{"formula": "gaseous TiF2(OH)2", "case": "name: difluorodihydroxotitanium", "xc": "ωB97M-V//ωB97X-D3(BJ)", "O 2p share of the orbital emptied by vertical ionization [%]": 85, "F 2p share of the orbital emptied by vertical ionization [%]": 9, "Ti 3d share of the orbital emptied by vertical ionization [%]": 5, "root-mean-square radius of the orbital emptied by vertical ionization [Å]": 1.2}
{"formula": "gaseous Si(OH)(OMe)3", "case": "name: hydroxytrimethoxysilane", "xc": "ωB97M-V//ωB97X-D3(BJ)", "O 2p share of the orbital emptied by vertical ionization [%]": 77, "H 1s share of the orbital emptied by vertical ionization [%]": 14, "C 2p share of the orbital emptied by vertical ionization [%]": 7, "root-mean-square radius of the orbital emptied by vertical ionization [Å]": 2.0}
{"formula": "gaseous As(O)H2", "case": "name: dihydridooxoarsenic", "xc": "ωB97M-V//ωB97X-D3(BJ)", "remark": "spin-contaminated", "O 2p share of the orbital emptied by vertical ionization [%]": 73, "As 4p share of the orbital emptied by vertical ionization [%]": 14, "H 1s share of the orbital emptied by vertical ionization [%]": 7, "As 4s share of the orbital emptied by vertical ionization [%]": 5, "root-mean-square radius of the orbital emptied by vertical ionization [Å]": 1.4}
{"formula": "gaseous SiEt(OMe)3", "case": "name: ethyltrimethoxysilane", "xc": "ωB97M-V//ωB97X-D3(BJ)", "O 2p share of the orbital emptied by vertical ionization [%]": 44, "C 2p share of the orbital emptied by vertical ionization [%]": 35, "H 1s share of the orbital emptied by vertical ionization [%]": 14, "root-mean-square radius of the orbital emptied by vertical ionization [Å]": 2.1}
{"formula": "gaseous HO2", "case": "name: hydroperoxyl radical", "xc": "ωB97M-V//ωB97X-D3(BJ)", "O 2p share of the orbital emptied by vertical ionization [%]": 95, "root-mean-square radius of the orbital emptied by vertical ionization [Å]": 1.0}
{"formula": "gaseous VO(OH)3", "case": "name: trihydroxooxovanadium", "xc": "ωB97M-V//ωB97X-D3(BJ)", "O 2p share of the orbital emptied by vertical ionization [%]": 100, "root-mean-square radius of the orbital emptied by vertical ionization [Å]": 1.9}
{"formula": "gaseous BeO", "case": "name: beryllium monoxide", "xc": "ωB97M-V//ωB97X-D3(BJ)", "O 2p share of the orbital emptied by vertical ionization [%]": 90, "share of the orbital emptied by vertical ionization that lies outside the free atoms' occupied shells [%]": 9, "root-mean-square radius of the orbital emptied by vertical ionization [Å]": 1.0}
{"formula": "gaseous SO2H2", "case": "name: dihydridodioxosulfur", "xc": "ωB97M-V//ωB97X-D3(BJ)", "O 2p share of the orbital emptied by vertical ionization [%]": 64, "H 1s share of the orbital emptied by vertical ionization [%]": 32, "share of the orbital emptied by vertical ionization that lies outside the free atoms' occupied shells [%]": 4, "root-mean-square radius of the orbital emptied by vertical ionization [Å]": 1.6}
{"formula": "gaseous WO2(OH)2", "case": "name: dihydroxodioxotungsten", "xc": "ωB97M-V//ωB97X-D3(BJ)", "O 2p share of the orbital emptied by vertical ionization [%]": 98, "root-mean-square radius of the orbital emptied by vertical ionization [Å]": 1.6}
{"formula": "gaseous TeO2Br", "case": "name: bromodioxotellurium", "xc": "ωB97M-V//ωB97X-D3(BJ)", "remark": "spin-contaminated", "O 2p share of the orbital emptied by vertical ionization [%]": 74, "Br 4p share of the orbital emptied by vertical ionization [%]": 10, "Te 5s share of the orbital emptied by vertical ionization [%]": 7, "Te 5p share of the orbital emptied by vertical ionization [%]": 6, "root-mean-square radius of the orbital emptied by vertical ionization [Å]": 1.7}
{"formula": "gaseous SnH2(OMe)2", "case": "name: dihydridodimethoxotin", "xc": "ωB97M-V//ωB97X-D3(BJ)", "O 2p share of the orbital emptied by vertical ionization [%]": 78, "H 1s share of the orbital emptied by vertical ionization [%]": 15, "C 2p share of the orbital emptied by vertical ionization [%]": 5, "root-mean-square radius of the orbital emptied by vertical ionization [Å]": 1.7}
{"formula": "gaseous ZnMe(OSiH3)", "case": "name: methyl(siloxo)zinc", "xc": "ωB97M-V//ωB97X-D3(BJ)", "O 2p share of the orbital emptied by vertical ionization [%]": 60, "H 1s share of the orbital emptied by vertical ionization [%]": 32, "Si 3p share of the orbital emptied by vertical ionization [%]": 4, "root-mean-square radius of the orbital emptied by vertical ionization [Å]": 1.6}
{"formula": "gaseous Pd(hfac)2", "case": "name: bis(hexafluoroacetylacetonato)palladium", "xc": "ωB97M-V//ωB97X-D3(BJ)", "O 2p share of the orbital emptied by vertical ionization [%]": 40, "C 2p share of the orbital emptied by vertical ionization [%]": 38, "Pd 4d share of the orbital emptied by vertical ionization [%]": 20, "root-mean-square radius of the orbital emptied by vertical ionization [Å]": 2.4}
{"formula": "gaseous ZnMe(OCH2CF3)", "case": "name: methyl(2,2,2-trifluoroethoxo)zinc", "xc": "ωB97M-V//ωB97X-D3(BJ)", "O 2p share of the orbital emptied by vertical ionization [%]": 77, "H 1s share of the orbital emptied by vertical ionization [%]": 11, "C 2p share of the orbital emptied by vertical ionization [%]": 5, "root-mean-square radius of the orbital emptied by vertical ionization [Å]": 1.4}
{"formula": "gaseous H2SO4", "case": "name: sulfuric acid", "xc": "ωB97M-V//ωB97X-D3(BJ)", "O 2p share of the orbital emptied by vertical ionization [%]": 96, "root-mean-square radius of the orbital emptied by vertical ionization [Å]": 1.6}
{"formula": "gaseous Al(OAc)3", "case": "name: tris(acetato)aluminium", "xc": "ωB97M-V//ωB97X-D3(BJ)", "O 2p share of the orbital emptied by vertical ionization [%]": 98, "root-mean-square radius of the orbital emptied by vertical ionization [Å]": 2.1}
{"formula": "gaseous SO(OH)2", "case": "name: sulfurous acid", "xc": "ωB97M-V//ωB97X-D3(BJ)", "O 2p share of the orbital emptied by vertical ionization [%]": 68, "S 3p share of the orbital emptied by vertical ionization [%]": 15, "S 3s share of the orbital emptied by vertical ionization [%]": 9, "root-mean-square radius of the orbital emptied by vertical ionization [Å]": 1.5}
{"formula": "gaseous Si(OH)2(OEt)", "case": "name: ethoxodihydroxosilicon", "xc": "ωB97M-V//ωB97X-D3(BJ)", "O 2p share of the orbital emptied by vertical ionization [%]": 30, "Si 3s share of the orbital emptied by vertical ionization [%]": 30, "Si 3p share of the orbital emptied by vertical ionization [%]": 29, "share of the orbital emptied by vertical ionization that lies outside the free atoms' occupied shells [%]": 7, "root-mean-square radius of the orbital emptied by vertical ionization [Å]": 1.6}
{"formula": "gaseous Si(OH)2(OEt)2", "case": "name: diethoxydihydroxysilane", "xc": "ωB97M-V//ωB97X-D3(BJ)", "O 2p share of the orbital emptied by vertical ionization [%]": 73, "C 2p share of the orbital emptied by vertical ionization [%]": 18, "H 1s share of the orbital emptied by vertical ionization [%]": 6, "root-mean-square radius of the orbital emptied by vertical ionization [Å]": 2.1}
{"formula": "gaseous IrO3", "case": "name: iridium trioxide", "xc": "ωB97M-V//ωB97X-D3(BJ)", "O 2p share of the orbital emptied by vertical ionization [%]": 60, "Ir 5d share of the orbital emptied by vertical ionization [%]": 39, "root-mean-square radius of the orbital emptied by vertical ionization [Å]": 1.4}